Calculated properties

intermediate of the gas-phase ligand exchange PtF6 + SiH3N(CH3)2 → Pt(N(CH3)2)F5 + SiH3F, triplet, whose only reacting bonds are the old Pt-F and the new Si-F; ωB97M-V//ωB97X-D3(BJ) (remark: not checked against measurements; strong spin-orbit coupling is left out); enthalpy at 298 K relative to the separated reactants: -317.3 kJ/mol
wurtzite GaN co-doped with Sr (4.17% of cation sites) and Hf (4.17% of cation sites), zero external stress, single Ga<sub>44</sub>Sr<sub>2</sub>Hf<sub>2</sub>N<sub>48</sub> SQS cell, lowest-lying free (unconstrained) switching path found, 48-f.u. cell; HSE06 on r²SCAN+rVV10 geometries; calculated band gap (at the transition state): 2.6 eV
Si–O bond-breaking reaction of the HF<sub>2</sub>⁻ anion with the tin silicate cluster SiF<sub>3</sub>-OSn(OH)<sub>3</sub> in water, microsolvated by 3 additional waters, etchant at 1 mol L⁻¹, second alternative to the lowest-energy path found, associative mechanism; r²SCAN-D4/SMD//B3LYP-D4 (remark: this method missed its lab check; the metal has fewer neighbors than in many solids, so may react far more easily than its film; the metal may hold too few waters; forms with a further bridge, which can be much lower, were left out); Gibbs energy barrier at 25 °C (largest rise from the reactants or any minimum reached first): 44.4 kJ/mol
amorphous gallium zinc oxide with an atomic Ga:Zn ratio of 1:5, O atom (neighbours Ga at 1.83 Å (which has 3 O), Zn at 1.95 Å (4 O), Zn at 1.99 Å (4 O); 2.48 Å from the defect) at an O vacancy holding one H (charge 0; as H on metal; the missing O was bonded to 1 Ga and 2 Zn; nearest metals Zn at 1.8 Å, Zn at 2.1 Å, Zn at 2.7 Å, Ga at 2.7 Å and Zn at 2.8 Å); LAK on r²SCAN geometries (remark: a learned potential made the glass; this form is never the stable one in HSE06); net s spin on the atom (in its PAW sphere): 0.010 electrons; net p spin on the atom (in its PAW sphere): 0.120 electrons
interstitial H in amorphous SnO2; HSE06 (relaxed in HSE06) (remark: a learned potential made the glass; the activation energy is too high, to judge by measurements on In-Ga-Zn oxides); standard deviation over samples of the long-range migration barrier from the deepest site (charge +1): 0.19 eV
subsurface interstitial N under the stepped Rh(211) surface, the most weakly bound atom of an adsorbed layer of 9.9 N atoms/nm² (7 per cell), with the others left on the surface, most stable site 2.15 to 4.3 Å deep; r²SCAN+rVV10 on rescaled rev-vdW-DF2 geometries (remark: the same calculation in rev-vdW-DF2 missed its lab check on pure metals; the slab may have a lower magnetic state; metastable, as a structure with another adatom moved lies lower; reference state: metastable, as a structure with two adatoms bonded lies lower); energy relative to N on the surface: 0.61 eV
In2O3 (Ia-3) with S on 2.08% of the O sites (9.5×10²⁰ cm⁻³), periodic array of neutral dopants, at the undoped r2SCAN lattice, no spin-orbit coupling; LAK on r²SCAN geometries (remark: not checked against measurements); number of free carriers per dopant in the host's bands: 0.00
Al(CH3CH(CH2)CH3)3 adsorbed on Al-terminated RuAl(100); detailed balance with unit sticking on r²SCAN+rVV10//rev-vdW-DF2 (remark: the same calculation in rev-vdW-DF2 missed its lab check on binding energies); log10 of the desorption rate constant in s⁻¹ (200 °C): 0.3; log10 of the desorption rate constant in s⁻¹ (300 °C): 3.6; log10 of the desorption rate constant in s⁻¹ (400 °C): 5.9
vacant Al site near the interface of SiO<sub>2</sub> on both polar faces of Al<sub>0.25</sub>Ga<sub>0.75</sub>N, IF 1, metal-face (0001) Al<sub>0.25</sub>Ga<sub>0.75</sub>N against SiO<sub>2</sub>, depth 5.9 Å in Al<sub>0.25</sub>Ga<sub>0.75</sub>N, NN: 4 N; HSE06 (remark: one site in one model; the defect moves or rebonds away from this site; not converged with the cell's size; a broken-symmetry spin state; this method missed its lab check); effective correlation energy U (charge +1): -0.68 eV
a-HfO<sub>2</sub>/a-In<sub>2</sub>O<sub>3</sub> stack, In atom (bonded to 5 O at 2.08 to 2.19 Å; 2.3 Å from the defect's centre; 1.3 Å into the amorphous In2O3 from the interface) at an O vacancy (charge +2; 2.6 Å into the amorphous In2O3 from the interface) in a stack; HSE06 (remark: one small model of the interface; includes a wider rearrangement of the stack); intrinsic-atomic-orbital (IAO) charge of In (ground state): 1.19 e
pristine bixbyite-type In<sub>2</sub>O<sub>3</sub>(111), surface In atom (bonded to 5 O, and to Cl of the adsorbate; 1.1 Å below the adsorbate-free surface's top heavy atom; one of 3 alike) beside reacted ZrCl4 (split into Cl3Zr (on In and O) and Cl (on In)), 0.56 nm⁻² coverage; r²SCAN ΔSCF on r²SCAN+rVV10 geometries (remark: its lab check passed, but had no case like this; other products may be lower); core-level In 3d5/2 binding-energy shift (relative to the substrate's own line): 0.47 eV; initial-state part of the In 3d5/2 shift (relative to the substrate's own line): 0.44 eV; final-state (screening) part of the In 3d5/2 shift (relative to the substrate's own line): 0.03 eV
(101) face of low cristobalite (SiO<sub>2</sub>) bearing 4.9 Cl atoms per nm², etch step (*O)3SiCl + HF(g) + HF(g) → (*O)2SiClF + *OH + HF(g) (HF breaking the Si-O back bond, with a second HF as the proton's relay), in-plane cell area of 1.63 nm²; RPBE//r²SCAN+rVV10 (remark: not checked against measurements); co-adsorption energy of both molecules before reaction (negative if bound): 0.00 eV; reaction energy (from the separated reactants to the separated products): 1.19 eV; reaction energy (from the separated reactants to the separated products, at the best site found): 0.08 eV; reaction energy (from the separated reactants to the adsorbed products, before desorption): 1.28 eV
bare bixbyite Y2O3(111), reaction YCl3* + PMe3(g) → YCl3(PMe3)* at a top Y atom (originally bonded to 5 O), 1.94 nm² cell; RPBE//r²SCAN+rVV10 (remark: not checked against measurements; a state may be metastable); reaction energy of the ligand's uptake: 0.12 eV
clean (110) surface of In<sub>0.5</sub>Ga<sub>0.5</sub>As, surface Ga atom (bonded to 3 As, and to Cl of the adsorbate; 0.4 Å below the adsorbate-free surface's top heavy atom) beside reacted SiH2Cl2 (split into ClH2Si (on As) and Cl (on Ga)), 0.69 nm⁻² coverage; HSE06 ΔSCF on r²SCAN+rVV10 geometries (remark: its lab check passed, but had no case like this; the alloy is an ordered stand-in; its calibration, in a metal, may not carry over; other products may be lower); core-level Ga 2p3/2 binding energy (from the vacuum level of the adsorbate-free surface, calibrated to one measured line): 1121.94 eV
4H-SiC (P63mc) with N on 0.781% of the Si sites (3.8×10²⁰ cm⁻³), periodic array of neutral dopants, site beside 4 C (quasi-cubic), at the undoped r2SCAN lattice, site symmetry m, no spin-orbit coupling; r2SCAN (remark: not checked against measurements; another form is close in energy, and other methods may prefer it; one dopant per cell can't show mixed charge states); number of free carriers per dopant in the host's bands: 0.00
reaction Ir(hfac)(CO)2* → Ir(CO)2* + hfac* on Ir(111) precovered with 5.0 O per nm², 1.61 nm² cell, hfac: hexafluoroacetylacetonate; RPBE//rev-vdW-DF2 (remark: the barrier may be far too high, as the path may not begin at the reactant's lowest pose; DFT didn't follow the whole path); activation barrier from the adsorbed reactant: 2.20 eV; energy of the transition state relative to the gas-phase reactant: 2.02 eV
MgZnO2 (Pmc21) with Ce on 12.5% of the Mg sites (2.6×10²¹ cm⁻³), ordered alloy, periodic array of neutral dopants, at the undoped r2SCAN lattice, no spin-orbit coupling; r2SCAN (remark: not checked against measurements); spectral weight kept by the unfolded band (at the Fermi surface): 75 %; share of the band on Ce (at the Fermi surface): 23 %; share of the band on the replaced atom before doping (at the Fermi surface): 1.0 %
Si3N4 on Si(001), N atom (bonded to 3 Si at 1.72 to 1.78 Å; 4.2 Å from the defect's centre; 0.3 Å into the amorphous Si3N4 from the interface) at a Si vacancy (charge -1; spin moment 1 μB; 3.8 Å into the Si from the interface) in a stack; r²SCAN ΔSCF on HSE06 geometries (remark: atoms' shifts narrowly missed their lab check; one small model of the interface; the mean of any spin-split line; atoms move off their sites); core-level N 1s binding-energy shift (relative to the mean line inside the amorphous Si3N4 without the defect): -0.84 eV
R3m InGaZnO<sub>4</sub> with Ta substituted for 4% of the Ga atoms (4.9×10²⁰ cm⁻³), layered Ga/Zn ordering, periodically repeated neutral impurities, r2SCAN lattice of the pure host crystal, spin-orbit coupling not included; TASK on r²SCAN geometries (remark: not checked against measurements); Fermi level above the conduction band edge: 1.041 eV
Hf(NH<sub>3</sub>)F<sub>2</sub>* dissociation into HfF<sub>2</sub>* and NH<sub>3</sub>* on the Hf/N-terminated HfN(100) surface; RPBE//rev-vdW-DF2 (remark: this method puts whole depositions too far uphill); reaction energy (each species adsorbed separately): 0.23 eV
AlN(10-10) surface terminated by one NH<sub>2</sub> per top-layer Al and one H per top-layer N, reaction N-AlEt2* + NH2 → N-AlEt(NH2)* + Et (ligand's substitution by a radical; following N-H* + AlEt3 → N-AlEt2* + C2H6; the grafted Al is bonded to one N and one NH2 of the surface), surface supercell of 0.93 nm²; RPBE//r²SCAN+rVV10 (remark: not checked against measurements); reaction energy (from the separated reactants to the separated products): -1.71 eV
the reaction Ru(C6H6)* → Ru(cyclo[CCHCHCHCHCH])* + H* on Ru/Si-terminated CsCl-type RuSi(110) precovered with 14.4 Si per nm², 0.97 nm² cell; r²SCAN+rVV10//rev-vdW-DF2 (remark: this method puts whole depositions too far uphill; the surface itself rearranges); reaction energy (each species adsorbed separately): 0.31 eV
shorted FeCAP made of (001)-oriented Pca21 HfO<sub>2</sub> and (111)-oriented, titanium-terminated TiN electrodes, 8 cation planes thick, rock-salt TiN strained to fit the film, abrupt single-domain model, polarization counted from cubic fluorite, with 1/2 O added and 1/2 H added for each outermost cation at its top interface; r²SCAN+rVV10 (remark: not checked against measurements; such voltages were far off in lab checks, mostly with the wrong sign); built-in voltage (top electron barrier minus bottom, at zero displacement field): -0.06 V
SiH<sub>3</sub>N(CH<sub>3</sub>)<sub>2</sub>(a) → SiH<sub>2</sub>N(CH<sub>3</sub>)<sub>2</sub>(a) + H(a) on Si-terminated TaSi<sub>2</sub>(10-12) predosed to a coverage of 6.5 I atoms/nm², A = 1.53 nm²; r²SCAN+rVV10//rev-vdW-DF2 (remark: the same calculation in rev-vdW-DF2 missed its lab check on clean surfaces' barriers; the surface itself rearranges; an adsorbed state may be short-lived; it may split as it lands; the search may have missed a lower arrangement of the layer); activation barrier from the adsorbed reactant: 1.94 eV
amorphous indium gallium zinc oxide with an atomic ratio of In:Ga:Zn = 10:1:1, O atom (bonded to 3 In and 1 Zn at 2.02 to 2.25 Å), no defects, quench #5; r²SCAN with semicore states (remark: such values missed their lab check; a learned potential made the glass; the sign means little, as η is near 1); quadrupole coupling C_Q of ¹⁷O: 2.11 MHz
rutile TiO<sub>2</sub> with 2 La_Ti and 1 V_O per 8-f.u. cell, (110) film with in-plane lattice fixed to SnO<sub>2</sub>, most favorable arrangement found, P1 symmetry, a ≤ b in the ideal rutile frame; PBEsol (remark: not checked against measurements; the rutile cell is probably only metastable; the rutile cell is partly reconstructed; functionals disagree on how polar it is; for one orientation of the dopants; the film keeps a shear from its dopants' order; undoped rutile TiO2 comes out much too soft; includes local shifts around the defects); ionic polarization from formal charges: 3.6 μC/cm²
cubic Cu (space group Fm-3m), substitutional-interstitial V-O pair (V on the Cu site), 3.01 Å pair in a 108-site cell, 3 host atoms common to both first shells, O–Cu coordination number 6; r2SCAN; change in the relaxation volume on pairing: -0.1 Å³; largest displacement of a host atom: 0.24 Å; Bader charge of V: 1.01 e; shortest V-Cu distance: 2.55 Å; displacement of V off the lattice site: 0.02 Å; Bader charge of O: -1.14 e
amorphous indium gallium oxide with an atomic In:Ga ratio of 2:1, O atom (bonded to 2 In and 1 Ga; to 3 In and 1 Ga without the defect; 3.43 Å from the defect) at interstitial H (charge +1; as a hydroxyl; nearest metals In at 2.3 Å, In at 2.5 Å, In at 2.8 Å, In at 2.8 Å and In at 2.8 Å); HSE06 on r²SCAN geometries (remark: such values missed their lab check; a learned potential made the glass); quadrupole coupling C_Q of ¹⁷O: 5.05 MHz
amorphous indium zinc oxide with an atomic In:Zn ratio of 1:2, In atom (bonded to 5 O; to 6 O without the defect; 2.55 Å from the defect) at an O vacancy with one H 3.9 Å away (charge -1; as H on metal; the missing O was bonded to 1 In and 3 Zn; the metals nearest to the vacant site are In at 1.7 Å, Zn at 1.8 Å, In at 2.4 Å, In at 2.5 Å and Zn at 3.2 Å); LAK on r²SCAN geometries (remark: such values missed their lab check, which had only other elements; a learned potential made the glass; it may ionize in a larger cell; metals trap two of the electrons, and in HSE06 such forms are almost never as stable as charge +1; includes a lasting rearrangement of the glass); quadrupole coupling C_Q of ¹¹⁵In: 250 MHz
amorphous Al<sub>2</sub>O<sub>3</sub> with 7.2 F atoms/nm², Si atom (bonded to 2 N and 2 C) of intact adsorbed SiMe2(NMe2)2, 0.90 nm⁻² coverage; HSE06 ΔSCF on r²SCAN+rVV10 geometries (remark: not checked against measurements; one small patch, and a learned potential made the glass; the surface is metastable, as it has a lower form); core-level Si 2p3/2 binding-energy shift (relative to Si bonded to 2 N and 2 C in gaseous SiMe2(NMe2)2): 2.58 eV
O on an interstitial site of the Al-terminated θ-CuAl<sub>2</sub>(001) / Ta-terminated WC-type TaN(0001) coincidence interface, one solute atom per 1.08 nm², with TaN strained 0.1% and -3.7% to fit a 3:15 surface-cell match at 15° rotation; PBEsol (remark: the same calculation in r2SCAN missed its lab check; an idealized interface, with no sites tried inside the TaN; the conductor would break within itself first; the fracture surfaces are metastable); Rice-Wang change in the work of separation per solute atom (negative if embrittling) (solute on the CuAl2 fracture surface): -0.16 eV
perovskite SrHfO<sub>3</sub> with 1 Zn and 2 Nb both substituting for Hf per 8 formula units, lowest-energy arrangement found, stress-free relaxation, SG P-1, pseudocubic axes chosen so a ≤ b ≤ c, single domain at 0 K with strain fixed; LDA (remark: the same calculation in r2SCAN+rVV10 missed its lab check); mean static permittivity: 36.1; static permittivity along a: 36.3; static permittivity along b: 37.4; static permittivity along c: 34.7